Computed values

compound  space group  system  method  remark  result
polar Pca2₁ phase of ZrO₂ with 6.25 cat.% Er and compensating vacancies on 1.56% of O sites  -  stress-free, one quasi-random Zr30Er2O63 cell, uniform polarization reversal through the tetragonal structure  r²SCAN+rVV10  not checked against measurements  ferroelectric switching barrier 30.5 meV per formula unit; energy of the polarization-reversed state with respect to the starting state, for a fixed dopant arrangement 12.4 meV per formula unit; spontaneous polarization P_s (half the switched charge along c) 48.3 μC cm⁻²
a-InGaZnO₄ cooled at a rate of 270 × 10¹² K/s  -  O atom (bonded to 1 In, 1 Ga and 2 Zn; 2.97 Å from the defect) at an O vacancy holding two H (charge 0; as two H on metals; the missing O was bonded to 1 In, 1 Ga and 2 Zn; nearest metals Ga at 1.9 Å, Zn at 2.1 Å, Zn at 3.1 Å, In at 3.3 Å and In at 3.4 Å)  HSE06 on r²SCAN geometries  such values missed their lab check; a learned potential made the glass; includes a lasting rearrangement of the glass; the sign means little, as η is near 1  ¹⁷O quadrupole coupling constant (C_Q) 3.88 MHz
monoclinic hafnia  -  Pb_Hf center, in its lowest form at each charge  DD-r²SCAN  not checked against measurements  (+1/0) charge transition level above the VBM 0.65 eV; pressure coefficient of the (+1/0) transition level relative to the valence band maximum -4 meV/GPa; pressure coefficient of E_C − ε(+1/0) 12 meV/GPa
CH3-terminated a-SiO₂ (a proxy for SiOCH, with Si-CH₃ and OH coverages of 2.8 and 1.4 nm⁻², respectively) holding the species formed in O-H* + WF₆ → O-WF₅* + HF  -  reaction WF5* + H2 → WHF4* + HF, 1.45 nm² cell  r²SCAN+rVV10  not checked against measurements; one patch of a glass that a learned potential made; the slab may have a lower form  ΔE‡ (from the adsorbed state) 1.73 eV; TS energy relative to separated reactants 1.65 eV; energy of the adsorbed products relative to the separated reactants 1.26 eV; E(separated products) − E(separated reactants) 1.68 eV; energy required to desorb the gaseous product 0.42 eV
gas-phase reaction [Ca(OEt)2]2 → 2 Ca(OEt)2  -  -  r²SCAN-D4//PBE0-D3(BJ)  not checked against measurements  298 K dissociation enthalpy 238.7 kJ mol⁻¹
C + Zr system (two neutral atoms in free space)  -  lowest electronic state found  scalar-relativistic r²SCAN  -  energy of the second-lowest electron configuration found relative to the lowest at r = 0.15 Å 0.14 eV; energy of the second-lowest electron configuration found relative to the lowest at r = 0.2 Å 0.13 eV; energy of the second-lowest electron configuration found relative to the lowest at r = 0.25 Å 0.78 eV; energy of the second-lowest electron configuration found relative to the lowest at r = 0.35 Å 0.07 eV; energy of the second-lowest electron configuration found relative to the lowest at r = 0.4 Å 0.44 eV; energy of the second-lowest electron configuration found relative to the lowest at r = 0.45 Å 0.41 eV
amorphous InGaZnO_x (In/Ga/Zn molar ratio 1/1/4)  -  H atom (neighbours Zn at 1.76 Å (which has 4 O), Zn at 1.88 Å (5 O); nearest O at 2.26 and 2.57 Å) at interstitial H (charge 0; as H on metal; nearest metals Zn at 1.8 Å, Zn at 1.9 Å, Zn at 2.9 Å, Zn at 2.9 Å and Ga at 3.2 Å)  HSE06 on r²SCAN geometries  a learned potential made the glass; this form is never the stable one in HSE06  isotropic hyperfine constant A_iso of ¹H 876 MHz; smallest-magnitude principal value of the ¹H hyperfine tensor 874 MHz; ¹H A-tensor principal value (middle by absolute value) 876 MHz; largest-magnitude principal value of the ¹H hyperfine tensor 877 MHz
Ge(111), with one H on each top Ge atom  -  etch step (*Ge)2GeF2 + HF(g) + NH3(g) → (*Ge)GeF3 + *GeH + NH3(g) (HF breaking the Ge-Ge back bond, with NH3 as the proton's relay; once the site has reacted with 1 HF), 1.25 nm² cell  r²SCAN+rVV10  -  change in perpendicular dipole moment per cell from the starting surface to the end of the step (positive towards the vacuum, any evolved gas removed) -0.17 e Å
Sc/Nb-substituted SrTiO₃ in the perovskite structure (1 Ti-site Sc and 1 Ti-site Nb per 8 f.u.)  -  lowest arrangement found, stress-free, space group P1  HSE06 on r²SCAN+rVV10 geometries  not checked against measurements; functionals give different space groups  calculated energy gap 3.3 eV
3C-gallium(III) phosphide  -  Cᵢ center, in the lowest form on its migration path  HSE06  not checked against measurements  lowest eigenvalue of the elastic dipole tensor in charge state 0 (positive for lattice expansion) -5.2 eV; middle principal value of the elastic dipole tensor P_ij at q = 0 (positive = expands the crystal) 5.2 eV; highest principal component of the elastic dipole tensor, P_max (charge state 0, positive for expansion of the host) 15.3 eV
dimer-reconstructed Si(100)-(2×1) surface with each dimer atom capped by one Br  -  etch step (*Si)2(*SiBr)SiBr + Br2(g) → (*Si)2SiBr2 + *SiBr2 (Br2 breaking the Si-Si dimer bond), 1.18 nm² cell  r²SCAN+rVV10  this method missed its lab check on barriers; a ligand bridges two atoms, which the equation doesn't show; a lower path may exist  reverse reaction barrier 0.66 eV
Ag + Cd system (two neutral atoms in free space)  -  lowest electronic state found, relative to the separate atoms  scalar-relativistic ωB97M-V  not checked against measurements  pair potential V(r) at r = 0.35 Å 8727.3 eV; pair potential V(r) at r = 0.4 Å 6008.7 eV; pair potential V(r) at r = 0.45 Å 4332.4 eV; pair potential V(r) at r = 0.5 Å 3221.2 eV; pair potential V(r) at r = 0.6 Å 1839.2 eV; pair potential V(r) at r = 0.7 Å 1051.2 eV
bare Pnma-NiSi(010) (shortest cell edge along b)  -  Cl atom (bonded to Si of the surface) of reacted TiCl4 (split into Cl3Ti (on Ni and Si) and Cl (on Si)), coverage 0.89 per nm²  RPBE ΔSCF on r²SCAN+rVV10 geometries  its lab check passed, but had no case like this; the thin slab distorts; the surface is metastable, as it has a lower form; other products may be lower  Cl 2p3/2 core-level binding energy relative to E_F (calibrated against one experimental peak) 198.41 eV
Y substituting for Al at the (10-14) twin boundary in corundum Al2O3  -  substituting on the most open Al site, charge 0, one solute atom per 0.67 nm²  r²SCAN  not checked against measurements  E_seg vs. substitutional solute in bulk Al₂O₃ (E_seg < 0: segregation favored) -2.16 eV
gas-phase electron-impact dissociative ionization FeCl₂(CO) + e⁻ → Cl⁺ + FeCl(CO) + 2e⁻  -  -  CCSD(T)//ωB97X-D3(BJ)  not checked against measurements  thermochemical threshold at 0 K 16.54 eV
cubic molybdenum (Mo)  Im3̄m  slip along [001] on the (110) plane  PBEsol on r²SCAN geometries  not checked against measurements  unstable SFE with out-of-plane relaxation only 2617 mJ/m²
gaseous ZrF(OH)3  -  name: fluorotrihydroxozirconium  ωB97X-D3(BJ)  -  zero-point energy 1.050 eV; lowest harmonic frequency 82 cm-1; highest harmonic frequency ω_max 4028 cm-1
cubic yttria  -  Pt_Y center, on the 24d site with 6 O neighbours at a mean 2.28 Å  r²SCAN with HSE06 band edges  -  lower limit of the stable charge states -3 e
HfO₂ doped with 6.25% W (cation-site basis) in the polar orthorhombic Pca2_1 phase, with 3.12% cation vacancies (cation-site basis) as charge compensation  -  stress-free, one quasi-random Hf29W2O64 cell, single domain, axis 1 the long one and 3 along the polarization as counted from fluorite  HSE06  not checked against measurements  piezoelectric coefficient d33 -4.3 pm/V; piezoelectric coefficient d31 -17.4 pm/V; piezoelectric coefficient d32 -3.1 pm/V; piezoelectric coefficient d15 -8.4 pm/V; piezoelectric coefficient d24 1.2 pm/V; effective d33,f of a film clamped by its substrate, along c -7.09 pm/V
formation of WO(OH)₂Cl₂ from WO₂Cl₂ and H₂O via gas-phase addition  -  -  transition-state theory with Eckart tunneling on PBE0-D3(BJ)//ωB97X-D3(BJ)  not checked against measurements; may be far slower at low pressure  log10 of the bimolecular rate constant in cm³/(molecule·s) at 100 °C (high-pressure limit) -19.2; log10 of the bimolecular rate constant in cm³/(molecule·s) at 200 °C (high-pressure limit) -18.2; log10 of the bimolecular rate constant in cm³/(molecule·s) at 300 °C (high-pressure limit) -17.4; log10 of the bimolecular rate constant in cm³/(molecule·s) at 400 °C (high-pressure limit) -16.8
zinc-blende InP  F-43m  Rh on In's site  HSE06  less sure for a partly filled d or f shell; a charge may not be stable  (+2/+1) charge transition level above the VBM 0.08 eV; (+2/+1) charge transition level below the CBM 1.33 eV
diamond (carbon)  -  Kᵢ center  r²SCAN  this charge state isn't settled  d_min(K–C), q = -1 1.85 Å; d_min(K–C), q = -2 1.87 Å
amorphous InGaZnO_x (In/Ga/Zn molar ratio 3/1/1)  -  O atom (neighbours Zn at 1.89 Å (which has 3 O), Zn at 1.97 Å (4 O), Zn at 2.04 Å (4 O), Zn at 2.12 Å (4 O); 3.14 Å from the defect) at an O vacancy (charge +2; the missing O was bonded to 1 In and 3 Zn; nearest metals Zn at 2.2 Å, Zn at 2.6 Å, In at 2.7 Å, Zn at 2.7 Å and Zn at 3.3 Å)  r²SCAN with half a core hole  such values missed their lab check; a learned potential made the glass  E_onset(with defect) − E_onset(without defect) for the same atom's O K-edge absorption -0.44 eV; O K-edge XAS centroid shift vs. the same atom in the defect-free structure 0.09 eV
dissociation of cyclo[CH₂CH₂CH₂CH₂CH]* into cyclo[CH₂CH₂CH₂CHCH]* and H* on the Si-terminated IrSi(011) surface (axes b < a < c)  -  -  r²SCAN+rVV10//rev-vdW-DF2  not checked against measurements  energy change of the surface reaction, each species adsorbed on its own 0.25 eV
dissociation of adsorbed SiBrI₂ into SiI₂* and Br* on Si-terminated NbSi₂(101̄2)  -  -  rev-vdW-DF2  not checked against measurements; the surface itself rearranges  energy change of the surface reaction, each species adsorbed on its own -0.50 eV
Xe + Ir system (two neutral atoms in free space)  -  lowest electronic state found, classical scattering by the repulsive part of the potential, Ir striking Xe at rest, by laboratory energy  scalar-relativistic r²SCAN  not checked against measurements  nuclear stopping cross-section S_n(E) at E = 246 eV 686 eV Å²; nuclear stopping cross-section S_n(E) at E = 739 eV 1370 eV Å²; nuclear stopping cross-section S_n(E) at E = 2464 eV 2650 eV Å²; nuclear stopping cross-section S_n(E) at E = 7392 eV 4470 eV Å²
Ti adatom on a free-standing 1H-MoS₂ monolayer with a single top-side S vacancy, biaxially stretched by 6%  -  -  RPBE on r²SCAN+rVV10 geometries  not checked against measurements; leaving the opening costs more  crossing barrier from the upper face to the lower face, with the landed adatom as initial state 1.03 eV; penetration barrier from below, relative to the landing site 1.03 eV; penetration barrier through the sheet from the most stable site 1.26 eV
Sr + Mo system (two neutral atoms in free space)  -  lowest electronic state found, head-on collision, by centre-of-mass energy  scalar-relativistic Hartree-Fock  not checked against measurements  closest-approach distance at 1 eV 2.783 Å; closest-approach distance at 3 eV 2.334 Å; closest-approach distance at 10 eV 1.826 Å; closest-approach distance at 30 eV 1.484 Å; closest-approach distance at 100 eV 1.172 Å; closest-approach distance at 300 eV 0.914 Å
Cu₂O(100) with a bridging OH density of 5.6 nm⁻², as a model of the native oxide on Cu  -  tetrakis(dimethylamido)hafnium adsorbed on a full inhibitor layer of bis(dimethylamino)dimethylsilane (bound by SiMe2(NMe2)2 + H* → SiC4H12N* + C2H7N; 1.4 per nm²), less one molecule per cell,, 1.43 nm² cell  transition-state theory on optB88-vdW//r²SCAN+rVV10  not checked against measurements; with estimated vibrations  Arrhenius activation energy E_a,des for desorption of the intact molecule, T = 250 °C 1.49 eV; log10 of the rate constant for non-dissociative desorption in s⁻¹ at 150 °C 4.5; log10 of the rate constant for non-dissociative desorption in s⁻¹ at 250 °C 7.9; log10 of the rate constant for non-dissociative desorption in s⁻¹ at 350 °C 10.2
L12 VIr₃  -  (110) top surface, current in that plane and perpendicular to [001], single crystal with fully diffuse surfaces  r²SCAN + a Boltzmann size-effect model  not checked against measurements; its bulk resistivity comes from a calculation that missed its lab check  thin-film resistivity at 295 K and 5 nm thickness 20.1 μΩ·cm; thin-film resistivity at 295 K and 10 nm thickness 15.7 μΩ·cm; thin-film resistivity at 295 K and 20 nm thickness 13.3 μΩ·cm
Ir(111), with a quarter layer of O in fcc hollows (2×2)  -  C atom (bonded to N and 2 C; C-N 1.36 Å, C-C 1.40 to 1.41 Å) of intact adsorbed benzotriazole, coverage 0.98 per nm²  r²SCAN+rVV10  -  z − z(top heavy atom of the adsorbate-free surface) 2.9 Å
H dopant on the O sublattice at the (213̄0)-plane 180° domain wall in wurtzite ZnO  -  an IDB* with a kink every 2½ cells, whose step moves those kinks, charge +1, one defect per 89 Å² of wall  PBEsol on r²SCAN+rVV10 geometries  not checked against measurements; uncorrected for its images' field, which can attract the wall  defect–domain-wall binding energy (positive = attractive) 0.241 eV; abs(E_domain 1 − E_domain 2) of the defect 0.002 eV